Relaxed structures from a DFT study of these cases:
- an N vacancy with added 2 H near the interface of SiO2 on the polar faces of GaN
- an N vacancy near the interface of SiO2 on the polar faces of GaN

They can include metastable forms and reference structures, such as a clean host or a free molecule. Learned potentials proposed many of the starting structures, and made any amorphous part.

A periodic cell (Ga79H8N74O73Si33, charge +5), relaxed in r2SCAN:
267
Lattice="11.4786 0 0 -0.4415 11.4701 0 0.483 -0.349 25.1699" pbc="T T T"
N 2.292 8.793 0.433
N 8.435 7.181 0.484
N 4.562 11.096 0.607
N 9.365 4.165 0.71
N 3.199 5.704 0.73
N 0.1 6.452 0.727
N 5.382 7.984 0.68
N 1.871 0.431 0.819
N 0.988 3.436 0.844
N 6.232 4.865 0.769
N 10.695 9.538 0.802
N 7.696 10.324 0.835
N 10.293 1.158 0.892
N 7.175 1.902 0.904
N 4.092 2.699 0.995
Ga 10.234 7.711 1.221
Ga 4.041 9.323 1.196
Ga 3.69 0.857 1.341
Ga 7.999 5.416 1.251
Ga 1.86 7.036 1.261
Ga 7.172 8.519 1.292
Ga 1.023 10.052 1.271
Ga 6.732 0.086 1.361
Ga 8.96 2.403 1.409
Ga 2.735 3.967 1.431
Ga 11.108 4.71 1.354
Ga 4.971 6.179 1.366
Ga 0.546 1.666 1.474
Ga 5.862 3.163 1.524
Ga 9.436 10.859 1.465
N 10.229 7.746 3.24
N 4.055 9.29 3.223
N 6.721 0.086 3.34
N 3.646 0.856 3.335
N 11.127 4.692 3.329
N 8.037 5.467 3.283
N 4.951 6.227 3.336
N 1.863 7.016 3.263
N 7.161 8.506 3.27
N 0.996 10.035 3.268
N 0.559 1.645 3.418
N 8.931 2.404 3.384
N 2.731 3.948 3.38
N 9.394 10.811 3.409
N 5.842 3.162 3.464
Ga 1.881 0.336 3.938
Ga 9.363 4.199 3.929
Ga 3.167 5.741 3.928
Ga 0.091 6.491 3.887
Ga 8.487 7.245 3.897
Ga 5.38 8.033 3.879
Ga 2.313 8.781 3.917
Ga 10.721 9.509 3.916
Ga 7.611 10.287 3.931
Ga 4.513 11.048 3.935
Ga 10.265 1.134 3.992
Ga 7.174 1.858 3.97
Ga 4.041 2.643 3.965
Ga 0.969 3.438 3.99
Ga 6.285 4.969 3.952
N 1.864 0.333 5.921
N 7.16 1.861 5.934
N 4.029 2.648 5.942
N 9.368 4.192 5.92
N 3.163 5.731 5.906
N 0.089 6.478 5.909
N 8.487 7.262 5.911
N 5.386 8.036 5.889
N 2.306 8.774 5.921
N 10.718 9.517 5.91
N 7.608 10.291 5.921
N 4.51 11.054 5.934
N 10.257 1.121 5.972
N 0.965 3.425 5.957
N 6.268 4.967 5.989
Ga 5.813 3.117 6.447
Ga 6.722 0.083 6.535
Ga 3.612 0.851 6.535
Ga 0.566 1.621 6.531
Ga 8.916 2.403 6.509
Ga 2.725 3.954 6.537
Ga 11.13 4.697 6.54
Ga 8.076 5.478 6.463
Ga 4.902 6.275 6.468
Ga 1.849 6.997 6.535
Ga 10.262 7.758 6.517
Ga 7.146 8.527 6.508
Ga 4.058 9.284 6.55
Ga 9.386 10.781 6.51
Ga 0.983 10.04 6.558
N 6.729 0.095 8.532
N 3.613 0.866 8.519
N 0.578 1.607 8.515
N 8.888 2.413 8.475
N 5.813 3.146 8.461
N 2.711 3.97 8.511
N 8.039 5.475 8.536
N 4.917 6.252 8.515
N 1.852 6.979 8.525
N 7.147 8.53 8.531
N 9.4 10.768 8.505
N 11.11 4.673 8.564
Ga 6.241 4.945 8.637
N 10.241 7.749 8.553
N 4.064 9.267 8.572
N 0.976 10.038 8.578
Ga 10.246 1.131 8.989
Ga 8.464 7.264 9.021
Ga 7.138 1.897 9.108
Ga 4.028 2.682 9.064
Ga 0.984 3.378 9.125
Ga 9.328 4.158 9.108
Ga 0.098 6.471 9.113
Ga 5.405 7.998 9.146
Ga 7.641 10.317 9.123
Ga 4.506 11.088 9.101
Ga 1.881 0.343 9.206
Ga 3.169 5.719 9.204
Ga 2.275 8.744 9.166
Ga 10.71 9.518 9.193
N 10.209 1.16 10.884
N 4.025 2.745 10.965
N 7.098 1.926 11.078
N 9.293 4.177 11.139
N 0.051 6.432 11.108
O 8.389 7.274 11.106
N 7.716 10.331 11.132
N 4.504 11.096 11.114
N 0.936 3.329 11.188
N 3.201 5.733 11.165
N 5.436 8.004 11.196
N 2.296 8.721 11.157
N 1.911 0.344 11.285
N 10.724 9.437 11.319
Ga 11.106 4.63 11.452
Ga 4.049 9.304 11.458
Ga 6.74 0.132 11.671
Ga 3.713 1.002 11.73
Ga 0.431 1.501 11.7
Ga 8.884 2.333 11.668
Ga 9.517 10.901 11.673
Ga 5.716 3.022 11.833
Ga 2.729 3.934 11.818
Ga 10.233 7.63 11.771
Ga 7.121 8.662 11.77
Ga 8.159 5.465 11.946
Ga 1.841 6.946 11.899
Ga 4.828 6.316 12.041
Ga 1.069 10.007 11.986
N 6.306 4.927 12.189
O 10.976 0.333 13.171
O 4.85 1.887 13.209
H 6.253 4.878 13.219
O 9.346 6.296 13.241
H 2.735 3.852 13.342
O 8.914 1.978 13.448
H 1.58 6.85 13.407
O 6.269 11.251 13.426
O 7.347 8.871 13.744
O 1.468 9.851 13.745
O 4.82 6.795 13.805
Si 9.877 0.962 14.246
H 6.935 8.164 14.275
Si 7.114 10.46 14.492
O 6.175 3.469 14.708
O 8.58 11.101 14.745
Si 5.003 2.308 14.796
O 10.29 4.323 14.792
Si 9.485 5.716 14.806
Si 2.383 9.565 15.027
O 3.693 10.532 14.989
O 2.885 8.037 15.104
Si 3.924 6.808 15.164
O 3.043 5.445 15.268
O 7.942 5.405 15.276
O 10.649 1.755 15.41
O 3.609 2.866 15.366
O 1.081 3.559 15.628
O 10.332 6.827 15.645
O 5.546 1.129 15.732
O 6.202 10.192 15.78
Si 10.991 3.276 15.866
Si 2.61 4.022 15.916
Si 7.018 4.178 15.917
Si 4.81 11.037 16.058
O 4.923 7.026 16.443
O 1.62 9.867 16.42
O 7.969 3.115 16.65
O 9.045 8.751 16.781
O 5.906 4.706 16.943
O 10.661 10.662 16.905
Si 10.121 7.576 17.075
O 10.392 3.479 17.372
O 2.701 4.159 17.492
Si 0.521 10.009 17.541
Si 9.266 10.154 17.586
O 4.324 10.857 17.561
Si 5.473 6.099 17.671
O 8.029 11.141 17.745
O 0.107 8.205 17.871
Si 8.884 3.242 18.007
O 9.539 6.513 18.079
O 6.833 6.635 18.392
O 4.274 5.863 18.728
Si 2.896 4.996 18.844
O 0.961 10.852 18.81
O 8.691 1.935 18.914
O 8.348 4.478 18.907
O 1.608 6.024 19.007
Si 8.249 6.089 18.988
Si 4.898 -0.055 19.093
Si 8.015 0.478 19.126
O 9.746 9.683 19.056
O 6.43 0.446 19.261
O 3.983 1.276 19.262
Si 0.886 7.396 19.434
O 1.969 8.476 19.861
O 3.013 3.85 19.953
O 4.03 10.133 20.004
Si 1.255 0.082 20.309
O 1.694 1.629 20.347
Si 3.201 2.274 20.307
O 8.641 -0.25 20.431
O 8.524 6.739 20.427
O 11.14 7.191 20.453
Si 9.549 10.346 20.537
O 11.218 -0.119 20.821
Si 2.818 9.494 20.878
O 1.819 10.715 21.234
Si 9.726 7.437 21.272
O 9.513 9.031 21.453
O 4.07 2.314 21.652
O 3.138 8.701 22.246
O 5.288 0.058 22.349
Si 4.84 1.524 22.823
O 9.638 6.776 22.759
O 5.591 8.948 23.414
O 4.918 4.465 23.52
O 11.036 4.588 23.527
O 1.098 7.614 23.504
O 6.078 2.235 23.603
O 9.751 2.216 23.628
O 2.305 4.983 23.568
O 6.917 6.54 23.621
O 1.091 1.065 23.672
O 8.367 4.465 23.661
Si 2.345 8.598 23.706
O 7.75 -0.285 23.796
O 4.201 6.895 23.806
O 8.249 8.594 23.8
O 1.867 10.152 23.833
O 9.868 10.613 23.799
Ga 5.558 10.697 23.775
O 3.658 1.135 23.934
Ga 0.756 5.863 23.935
Si 8.487 7 23.901
Si 9.782 3.758 24.047
Ga 6.604 4.009 23.972
Ga 10.826 0.856 24.076
Si 3.749 5.344 24.097
Si 5.681 7.537 24.072
Si 2.339 0.247 24.217
Si 8.405 10.126 24.228
H 7.611 1.536 25.046
H 1.491 3.049 24.988
H 11.115 9.299 24.954
H 4.647 2.377 25.149

A periodic cell (Ga79H8N74O73Si33, charge +4, net moment 1 μB), relaxed in r2SCAN:
267
Lattice="11.4786 0 0 -0.4415 11.4701 0 0.483 -0.349 25.1699" pbc="T T T"
N 2.306 8.798 0.428
N 8.444 7.194 0.481
N 4.574 11.108 0.597
N 9.377 4.176 0.695
N 3.21 5.713 0.72
N 0.11 6.462 0.718
N 5.393 7.999 0.672
N 1.884 0.443 0.805
N 1.001 3.449 0.829
N 6.244 4.878 0.753
N 10.71 9.552 0.788
N 7.708 10.338 0.824
N 10.307 1.17 0.875
N 7.187 1.915 0.888
N 4.106 2.712 0.982
Ga 8.011 5.426 1.247
Ga 10.248 7.725 1.217
Ga 4.053 9.336 1.194
Ga 3.704 0.871 1.337
Ga 11.12 4.721 1.347
Ga 1.871 7.045 1.258
Ga 7.183 8.534 1.291
Ga 1.038 10.062 1.265
Ga 6.745 0.101 1.355
Ga 8.974 2.416 1.399
Ga 2.748 3.978 1.426
Ga 4.983 6.192 1.36
Ga 0.559 1.679 1.46
Ga 5.876 3.178 1.514
Ga 9.45 10.871 1.456
N 10.245 7.765 3.226
N 4.074 9.307 3.212
N 6.739 0.104 3.327
N 3.665 0.875 3.322
N 11.143 4.711 3.316
N 8.053 5.485 3.267
N 4.968 6.244 3.323
N 1.879 7.032 3.251
N 7.178 8.524 3.259
N 1.014 10.054 3.254
N 0.576 1.666 3.399
N 8.947 2.423 3.368
N 5.86 3.18 3.448
N 2.748 3.966 3.37
N 9.411 10.829 3.394
Ga 1.898 0.358 3.928
Ga 9.379 4.218 3.925
Ga 6.304 4.988 3.949
Ga 3.185 5.76 3.924
Ga 0.106 6.51 3.884
Ga 8.504 7.263 3.893
Ga 5.4 8.05 3.878
Ga 2.332 8.799 3.909
Ga 10.738 9.528 3.91
Ga 7.628 10.305 3.927
Ga 4.531 11.066 3.931
Ga 10.283 1.154 3.982
Ga 7.192 1.877 3.963
Ga 4.061 2.663 3.96
Ga 0.984 3.458 3.983
N 1.886 0.364 5.9
N 7.18 1.884 5.92
N 4.052 2.674 5.93
N 0.983 3.453 5.942
N 9.387 4.219 5.906
N 3.185 5.756 5.896
N 0.108 6.505 5.89
N 8.508 7.285 5.89
N 5.412 8.056 5.878
N 2.333 8.796 5.899
N 10.741 9.543 5.891
N 7.627 10.311 5.907
N 4.533 11.077 5.92
N 10.278 1.149 5.951
N 6.292 4.991 5.969
Ga 5.837 3.145 6.445
Ga 6.746 0.104 6.532
Ga 3.635 0.875 6.526
Ga 0.585 1.649 6.523
Ga 8.937 2.429 6.501
Ga 2.744 3.978 6.53
Ga 11.149 4.729 6.54
Ga 8.098 5.507 6.468
Ga 4.926 6.297 6.467
Ga 1.865 7.022 6.529
Ga 10.279 7.785 6.521
Ga 7.174 8.545 6.516
Ga 4.085 9.304 6.543
Ga 1.011 10.068 6.539
Ga 9.407 10.809 6.5
N 6.757 0.119 8.521
N 3.643 0.895 8.502
N 0.601 1.643 8.502
N 8.908 2.443 8.457
N 5.84 3.175 8.453
N 2.73 3.997 8.495
N 11.13 4.716 8.55
N 8.066 5.506 8.515
N 4.943 6.277 8.503
N 1.869 7.011 8.508
N 10.259 7.789 8.525
N 7.18 8.547 8.526
N 1.023 10.077 8.529
N 9.421 10.807 8.473
Ga 6.272 4.975 8.647
N 4.1 9.29 8.553
Ga 10.267 1.163 8.979
Ga 7.164 1.921 9.107
Ga 4.051 2.712 9.053
Ga 0.997 3.419 9.123
Ga 9.351 4.187 9.105
Ga 0.108 6.525 9.131
Ga 8.503 7.287 9.082
Ga 2.306 8.777 9.147
Ga 7.674 10.336 9.117
Ga 4.533 11.111 9.092
Ga 1.907 0.375 9.188
Ga 3.187 5.75 9.187
Ga 5.438 8.021 9.153
Ga 10.752 9.564 9.166
N 10.227 1.211 10.872
N 4.044 2.773 10.948
N 7.119 1.943 11.076
N 9.307 4.201 11.111
N 3.22 5.757 11.134
N 0.069 6.506 11.107
O 8.37 7.242 11.088
N 2.338 8.757 11.127
N 7.751 10.341 11.123
N 4.533 11.122 11.096
N 0.939 3.385 11.175
N 5.466 8.022 11.201
N 10.825 9.584 11.157
N 1.949 0.404 11.27
Ga 11.108 4.711 11.439
Ga 4.089 9.326 11.453
Ga 9.562 10.933 11.631
Ga 6.776 0.139 11.662
Ga 3.744 1.032 11.711
Ga 0.451 1.547 11.676
Ga 8.907 2.37 11.669
Ga 5.728 3.04 11.823
Ga 2.741 3.967 11.795
Ga 7.195 8.638 11.754
Ga 8.147 5.47 11.935
Ga 1.863 6.977 11.869
Ga 1.109 10.06 11.932
Ga 4.838 6.325 12.033
Ga 10.38 7.828 11.984
N 6.285 4.918 12.182
O 10.98 0.336 13.16
O 4.853 1.906 13.204
H 6.255 4.887 13.214
H 2.76 3.881 13.319
O 8.922 1.971 13.445
O 9.071 6.057 13.404
H 1.675 6.869 13.385
O 6.253 11.246 13.415
O 7.344 8.882 13.731
O 1.488 9.812 13.699
O 4.767 6.749 13.809
Si 9.874 0.939 14.239
H 7.076 8.133 14.29
Si 7.101 10.448 14.475
O 8.564 11.091 14.739
Si 4.958 2.294 14.801
O 6.124 3.458 14.804
O 10.179 4.218 14.929
Si 9.337 5.586 14.928
Si 2.361 9.523 15.008
O 3.673 10.489 14.985
Si 3.885 6.748 15.17
O 2.872 8.003 15.159
O 3.537 2.82 15.343
O 2.969 5.404 15.269
O 10.631 1.676 15.449
O 7.868 5.334 15.607
O 5.486 1.103 15.731
O 1.021 3.516 15.704
O 10.24 6.734 15.684
O 6.191 10.187 15.77
Si 10.937 3.191 15.947
Si 2.559 3.979 15.924
Si 4.787 11.006 16.046
Si 6.93 4.074 16.086
O 1.56 9.843 16.383
O 4.895 6.895 16.455
O 7.871 2.97 16.781
O 8.984 8.713 16.788
O 10.605 10.62 16.91
O 5.799 4.558 17.121
Si 10.048 7.523 17.079
O 10.343 3.351 17.462
O 2.721 4.118 17.498
Si 0.475 9.966 17.516
Si 9.213 10.113 17.593
O 4.303 10.818 17.552
Si 5.407 6.016 17.733
O 7.99 11.118 17.779
O 0.059 8.164 17.862
Si 8.834 3.156 18.095
O 9.486 6.503 18.14
O 6.772 6.563 18.444
O 4.194 5.864 18.795
O 0.922 10.807 18.79
Si 2.837 4.961 18.852
O 8.653 1.878 19.048
O 8.324 4.431 18.959
O 1.528 5.968 18.973
Si 8.201 6.04 19.028
Si 4.851 -0.088 19.08
O 9.694 9.631 19.061
Si 7.965 0.419 19.177
O 3.938 1.247 19.237
O 6.379 0.403 19.289
Si 0.831 7.354 19.397
O 1.939 8.412 19.828
O 2.929 3.811 19.96
O 3.969 10.107 19.992
Si 1.208 0.029 20.291
Si 3.163 2.238 20.295
O 1.669 1.568 20.358
O 11.109 7.149 20.447
O 8.481 6.693 20.472
Si 9.509 10.296 20.539
O 8.131 11.125 20.47
O 11.161 -0.138 20.788
Si 2.767 9.436 20.851
O 1.738 10.627 21.22
Si 9.707 7.397 21.276
O 9.513 8.99 21.464
O 4.066 2.297 21.619
O 3.124 8.654 22.214
O 5.281 0.057 22.346
Si 4.844 1.531 22.802
O 9.645 6.765 22.777
O 5.586 8.956 23.402
O 4.922 4.474 23.508
O 11.05 4.592 23.515
O 1.095 7.634 23.517
O 1.103 1.043 23.646
O 6.088 2.247 23.566
O 9.771 2.222 23.612
O 8.374 4.459 23.645
O 2.311 5.003 23.558
O 6.923 6.547 23.619
Si 2.367 8.593 23.698
O 7.752 -0.279 23.783
O 4.209 6.905 23.802
O 8.246 8.603 23.794
O 1.951 10.164 23.815
O 9.87 10.619 23.78
Ga 5.56 10.704 23.771
O 3.664 1.171 23.923
Ga 0.758 5.877 23.931
Si 8.491 7.011 23.907
Si 9.793 3.764 24.035
Ga 6.61 4.017 23.959
Ga 10.838 0.859 24.064
Si 3.756 5.354 24.091
Si 5.689 7.548 24.068
Si 2.362 0.256 24.206
Si 8.409 10.136 24.219
H 11.129 9.307 24.939
H 7.626 1.547 25.03
H 1.507 3.07 24.973
H 4.654 2.388 25.135

A periodic cell (Ga79H8N74O73Si33, charge +3), relaxed in r2SCAN:
267
Lattice="11.4786 0 0 -0.4415 11.4701 0 0.483 -0.349 25.1699" pbc="T T T"
N 8.449 7.212 0.472
N 2.351 8.775 0.529
N 4.592 11.117 0.623
N 9.402 4.184 0.675
N 6.261 4.893 0.746
N 3.229 5.721 0.721
N 0.131 6.465 0.728
N 5.4 8.013 0.677
N 1.918 0.402 0.767
N 10.342 1.169 0.84
N 1.029 3.442 0.807
N 10.737 9.551 0.773
N 7.722 10.351 0.828
N 7.214 1.928 0.876
N 4.128 2.706 0.984
Ga 8.035 5.434 1.243
Ga 10.267 7.73 1.222
Ga 11.145 4.719 1.343
Ga 1.887 7.052 1.307
Ga 7.197 8.547 1.302
Ga 4.065 9.347 1.253
Ga 1.075 10.03 1.28
Ga 6.763 0.118 1.366
Ga 3.718 0.866 1.36
Ga 0.602 1.657 1.425
Ga 9.009 2.419 1.379
Ga 2.773 3.977 1.426
Ga 5.002 6.201 1.372
Ga 9.477 10.872 1.439
Ga 5.9 3.186 1.507
N 10.264 7.769 3.222
N 4.103 9.316 3.247
N 6.76 0.116 3.33
N 3.682 0.879 3.33
N 8.973 2.427 3.345
N 11.165 4.712 3.305
N 8.074 5.491 3.254
N 4.987 6.252 3.324
N 1.896 7.028 3.281
N 7.196 8.531 3.259
N 1.032 10.056 3.263
N 0.602 1.667 3.367
N 5.882 3.188 3.437
N 2.77 3.971 3.364
N 9.433 10.835 3.376
Ga 1.913 0.361 3.936
Ga 9.401 4.221 3.921
Ga 3.206 5.761 3.943
Ga 0.119 6.51 3.899
Ga 8.524 7.268 3.9
Ga 5.424 8.055 3.901
Ga 2.351 8.802 3.926
Ga 10.755 9.533 3.918
Ga 7.651 10.314 3.93
Ga 10.309 1.159 3.972
Ga 7.218 1.889 3.963
Ga 4.084 2.67 3.965
Ga 1.004 3.457 3.978
Ga 6.326 4.994 3.953
Ga 4.555 11.077 3.951
N 1.902 0.375 5.897
N 10.297 1.159 5.935
N 7.201 1.896 5.915
N 4.074 2.683 5.927
N 1 3.46 5.932
N 9.407 4.226 5.894
N 3.207 5.762 5.903
N 0.122 6.512 5.89
N 8.527 7.291 5.883
N 5.434 8.06 5.884
N 2.353 8.803 5.902
N 10.757 9.548 5.887
N 7.647 10.318 5.9
N 4.553 11.087 5.926
N 6.311 4.999 5.957
Ga 6.769 0.115 6.536
Ga 3.651 0.884 6.531
Ga 0.601 1.658 6.53
Ga 8.958 2.439 6.506
Ga 5.859 3.157 6.454
Ga 2.759 3.984 6.534
Ga 8.118 5.513 6.476
Ga 4.949 6.302 6.484
Ga 1.879 7.03 6.539
Ga 10.294 7.792 6.541
Ga 7.197 8.552 6.529
Ga 1.029 10.075 6.543
Ga 9.428 10.818 6.505
Ga 11.165 4.737 6.551
Ga 4.106 9.31 6.554
N 6.774 0.13 8.513
N 3.657 0.906 8.496
N 0.614 1.655 8.5
N 8.923 2.455 8.458
N 5.857 3.188 8.454
N 2.742 4.006 8.489
N 11.144 4.731 8.546
N 8.086 5.508 8.498
N 4.966 6.287 8.509
N 1.883 7.025 8.503
N 10.27 7.801 8.524
N 7.197 8.554 8.52
N 4.124 9.299 8.547
N 1.048 10.088 8.511
N 9.439 10.822 8.461
Ga 6.295 4.987 8.671
Ga 10.28 1.171 8.989
Ga 7.179 1.926 9.114
Ga 4.063 2.723 9.052
Ga 1.006 3.435 9.132
Ga 9.369 4.2 9.119
Ga 8.519 7.29 9.111
Ga 2.326 8.79 9.148
Ga 7.695 10.343 9.114
Ga 4.549 11.12 9.091
Ga 1.919 0.382 9.19
Ga 3.197 5.763 9.186
Ga 0.12 6.549 9.174
Ga 5.46 8.034 9.177
Ga 10.777 9.575 9.188
N 10.231 1.234 10.879
N 4.05 2.784 10.941
O 8.226 7.175 11.029
N 7.125 1.944 11.08
N 9.32 4.222 11.13
N 3.236 5.766 11.118
N 0.101 6.533 11.118
N 2.361 8.777 11.117
N 10.872 9.649 11.119
N 7.768 10.347 11.101
N 4.545 11.141 11.081
N 0.944 3.398 11.172
N 5.468 8.047 11.223
N 1.968 0.431 11.268
Ga 11.13 4.758 11.436
Ga 4.103 9.348 11.471
Ga 9.587 10.933 11.616
Ga 6.795 0.13 11.66
Ga 3.756 1.045 11.698
Ga 0.46 1.563 11.665
Ga 8.913 2.389 11.675
Ga 7.231 8.63 11.75
Ga 5.728 3.048 11.817
Ga 2.748 3.986 11.782
Ga 1.868 6.987 11.849
Ga 8.118 5.485 11.921
Ga 1.118 10.077 11.902
Ga 4.838 6.335 12.037
N 6.256 4.906 12.174
Ga 10.481 7.96 12.348
O 10.95 0.337 13.174
O 4.855 1.905 13.201
H 6.251 4.89 13.206
H 2.779 3.899 13.306
O 8.86 1.939 13.442
H 1.747 6.891 13.372
O 6.201 11.083 13.38
O 8.767 6.02 13.528
O 7.454 8.861 13.721
O 1.492 9.805 13.679
O 4.674 6.706 13.812
H 8.154 8.291 14.088
Si 9.83 0.925 14.236
Si 7.096 10.378 14.471
Si 4.912 2.285 14.799
O 8.518 11.095 14.77
O 6.059 3.462 14.865
O 10.091 4.202 14.928
Si 9.196 5.54 14.989
Si 2.332 9.503 15.003
O 3.654 10.451 14.981
Si 3.822 6.714 15.178
O 2.819 7.982 15.214
O 3.473 2.785 15.329
O 2.888 5.379 15.29
O 10.568 1.667 15.458
O 5.453 1.08 15.705
O 0.948 3.503 15.699
O 10.127 6.698 15.707
O 7.817 5.271 15.82
O 6.177 10.163 15.773
Si 10.863 3.182 15.94
Si 2.494 3.944 15.918
Si 4.775 10.981 16.023
Si 6.841 4.015 16.186
O 1.509 9.856 16.366
O 4.824 6.819 16.477
O 8.929 8.748 16.746
O 7.767 2.879 16.858
O 10.561 10.642 16.917
Si 9.954 7.531 17.07
O 5.703 4.482 17.224
O 10.269 3.344 17.459
O 2.66 4.052 17.497
Si 0.43 9.97 17.503
O 4.278 10.819 17.531
Si 9.158 10.138 17.575
Si 5.309 5.964 17.773
O 11.46 8.153 17.83
O 7.944 11.149 17.782
Si 8.776 3.133 18.122
O 9.375 6.565 18.17
O 6.662 6.524 18.507
Si 2.726 4.918 18.841
O 4.076 5.831 18.821
O 0.874 10.788 18.795
O 1.405 5.914 18.924
Si 4.796 -0.068 19.047
O 8.281 4.427 18.966
Si 8.116 6.031 19.049
O 9.618 9.625 19.042
O 8.627 1.875 19.112
Si 7.91 0.426 19.188
O 3.888 1.274 19.193
O 6.322 0.42 19.289
Si 0.754 7.331 19.329
O 1.909 8.366 19.689
O 2.783 3.776 19.964
O 3.876 10.146 19.96
Si 1.159 -0.048 20.324
Si 3.119 2.22 20.291
O 1.673 1.47 20.443
O 11.061 7.166 20.426
O 8.423 6.655 20.505
Si 9.44 10.285 20.523
O 8.057 11.103 20.474
O 11.092 -0.151 20.776
Si 2.712 9.353 20.767
O 1.613 10.45 21.232
Si 9.659 7.391 21.262
O 9.44 8.98 21.445
O 4.081 2.333 21.574
O 3.155 8.489 22.036
O 5.301 0.115 22.355
Si 4.838 1.586 22.784
O 9.624 6.801 22.783
O 5.504 8.987 23.41
O 1.149 0.719 23.543
O 4.981 4.681 23.47
O 11.06 4.666 23.503
O 9.907 2.248 23.574
O 6.05 2.346 23.552
O 8.396 4.448 23.627
O 2.321 4.996 23.561
O 6.896 6.576 23.621
O 1.242 7.663 23.564
Si 2.644 8.465 23.645
O 7.713 -0.258 23.807
O 4.092 7.036 23.843
O 8.175 8.629 23.795
O 2.506 10.114 23.783
O 9.831 10.615 23.754
Ga 5.512 10.74 23.8
O 3.648 1.257 23.901
Ga 0.789 5.925 23.943
Si 8.473 7.046 23.911
Ga 10.898 0.823 24.033
Si 9.834 3.785 24.017
Ga 6.621 4.081 23.956
Si 3.742 5.401 24.108
Si 5.678 7.592 24.09
Si 2.491 0.147 24.165
Si 8.379 10.159 24.225
H 11.171 9.289 24.922
H 7.645 1.55 25.02
H 1.555 3.097 24.953
H 4.667 2.365 25.136
